{"compound": "TiO2/SnO2 superlattice (anatase structure, (001) orientation)", "system": "2 and 1 cation planes in turn, stress-free, space group I41/amd, the ideal anatase cell's axes a ≤ b", "method": "PBEsol on r2SCAN+rVV10 geometries", "remark": "not checked against measurements", "mean Born effective charge of Ti along a [e]": 6.44, "mean Born effective charge of Ti along b [e]": 6.44, "mean Born effective charge of Ti along c [e]": 5.16, "mean Born effective charge of Sn along a [e]": 4.01, "mean Born effective charge of Sn along b [e]": 4.01, "mean Born effective charge of Sn along c [e]": 5.00}